gaseous GaCl2, name: gallium dichloride
functional: ωB97M-V without VV10//ωB97X-D3(BJ)
dipole moment μ: 1.88 D

monoclinic zirconium oxide, Hᵢ–V_Zr center, charge -3, atom: O with 1 H at 0.99 Å and 2 Zr at 2.09 to 2.18 Å, 1.0 Å from the defect
functional: r²SCAN ΔSCF
remark: such values missed their lab check
O 1s XPS chemical shift vs. the equivalent site in the defect-free crystal: 0.62 eV
O 1s binding energy minus its site-averaged value in the defect-free lattice: 0.39 eV
initial-state term of ΔEB(O 1s) (defective minus perfect crystal, same site): -0.11 eV
final-state term of the O 1s CLS (referenced to the equivalent site in the defect-free bulk): 0.73 eV

isolated neutral C–Sn atom pair, lowest electronic state found, spin-unrestricted
functional: scalar-relativistic Hartree-Fock
remark: unlike r2SCAN's
number of excess majority-spin electrons at a distance of 1.5 Å: 2

CuAu-I ordered GaInAs₂, O_As, an ordered alloy, in its lowest form at each charge
functional: HSE
remark: not checked against measurements
P_min (q = +1, EF at VBM), lowest principal value of the elastic dipole tensor Pij (P > 0 for expansion): -10.3 eV
elastic dipole P_mid (intermediate eigenvalue, positive for outward expansion of the crystal), charge +1, EF = VBM: -7.7 eV
P_max(q = +1, EF = E_VBM), largest eigenvalue of the elastic dipole tensor (positive = expansion): 4.0 eV

cyclic surface species [C(CH)CCCHCH] on the Si termination of NiSi₂(111)
functional: rev-vdW-DF2
minimum adsorbate–surface C–Si distance: 1.84 Å
minimum adsorbate–surface C–Ni distance: 2.16 Å
longest carbon-hydrogen bond length in the adsorbate: 1.10 Å
maximum C-C bond length within the adsorbate: 1.50 Å

α-quartz silicon dioxide, Au_Si, charge 0, spin 1/2, about C1 symmetry, nucleus: O with 1 Si at 1.65 Å and 1 Au at 1.89 Å, 3.69 Å from the atom with the most spin
functional: r²SCAN on HSE06 geometries
remark: the sign means little, as η is near 1
¹⁷O nuclear quadrupole coupling e²Qq/h: -7.08 MHz

lanthanum-doped HfO₂ in the polar Pca2_1 phase, La on 12.5% of cation sites with compensating V_O on 3.12% of O sites, stress-free, one quasi-random Hf28La4O62 cell
functional: r²SCAN
remark: not checked against measurements
theoretical VBM–CBM gap (counting any defect levels): 4.52 eV

gaseous C6H5F, name: fluorobenzene
functional: binary-encounter-Bethe (BEB) theory on Hartree-Fock orbitals with an ωB97M-V threshold
maximum total ionisation cross section by electron impact: 12.6 Å²

isolated neutral Cu–Ga atom pair, lowest electronic state found, classical scattering by the repulsive part of the potential, by centre-of-mass energy
functional: scalar-relativistic CCSD(T)
remark: not checked against measurements; less sure, as one determinant describes the pair poorly
momentum transfer cross-section σmt at a collision energy of 100 eV: 3.58 Å²
momentum transfer cross-section σmt at a collision energy of 300 eV: 2.28 Å²

aqueous-phase acidic hydrolysis of the silicon–nitrogen bond by H₃O⁺ in silicon nitride modeled as the Si(NH₂)₂F-NHSiH₃ cluster, 6 further explicit waters, etchant at 1 mol/L, associative path
functional: PBE0-D3(BJ)/SMD//B3LYP-D4
remark: this method missed its lab check; probably overstates the barrier, as another protonated group would leave first; ωB97M-V's Si-N barriers are far below those from measured etch rates
Gibbs free energy barrier at 25 °C (largest rise from the reactants or any preceding minimum): 29.0 kJ/mol
log10 of the Eyring rate constant per bond (s⁻¹) at 25 °C and 1 M etchant: 7.7

amorphous form of InGaZnO₄, In atom (bonded to 5 O; to 6 O without the defect; 2.23 Å from the defect) at an O vacancy (charge +2; the missing O was bonded to 2 In and 1 Zn; nearest metals In at 2.2 Å, Ga at 2.4 Å, Zn at 2.7 Å, Ga at 3.0 Å and In at 3.0 Å)
functional: HSE06 on r²SCAN geometries
remark: such values missed their lab check, which had only other elements; a learned potential made the glass
¹¹⁵In nuclear quadrupole coupling constant (C_Q): -217 MHz

H-passivated Si(001)-2×1, except at the reaction site, with a single Ge atom in the closest non-bonded top-layer site of the same type, reaction Cl* + H* → HCl(g) (recombinative desorption) at the two atoms of one dimer (Si-Cl and Si-H), 2.36 nm² cell
functional: RPBE//r²SCAN+rVV10
remark: not checked against measurements
reaction energy with products at infinite separation: 2.50 eV

gas-phase reaction NbCl3 → NbCl2 + Cl
functional: CCSD(T)//PBE0-D3(BJ)
remark: not checked against measurements
ΔH_diss(298 K) of the bond: 408.9 kJ/mol

aqueous-phase reaction between HF and SiHF₂(SiH₃) forming SiF₃(SiH₃) and H₂, undissociated molecules at 1 mol/L in pure water, no explicit solvent
functional: LC-ωPBE-D3(BJ)/SMD//B3LYP-D4
remark: checked against only a few measurements; the continuum hydrates HF too weakly
ΔG at 25 °C: -115.4 kJ/mol

hydrogenated silicon nitride glass (SiN:H, H atomic fraction 20%) represented by Si₄₄N₆₂H₂₆, reaction Si-H + H2 → Si-H + H2 of one molecule with one Si-H bond, at one 1.45 Å bond picked as typical, with the attacked Si bonded to 1 H and 3 N, and the leaving H to 1 Si
functional: PBE0-D3(BJ) on r²SCAN+rVV10 geometries
remark: not checked against measurements; the glass is a bond-switching model
energy of the pre-reaction complex relative to the gas-phase molecule and the bare glass: 0.43 eV

SiH₃SiH₂ on the Si-terminated tetragonal MoSi₂(112) surface at an initial O coverage of 12.1 atoms/nm², 1.24 nm² cell
functional: rev-vdW-DF2
remark: the surface itself rearranges; the layer has a lower arrangement that the search missed; may include a further rebuilding of the surface
total net Bader charge summed over the adsorbate atoms: 0.05 e
work function shift upon adsorption: -0.46 eV
highest-frequency harmonic mode of the adsorbate: 2195 1/cm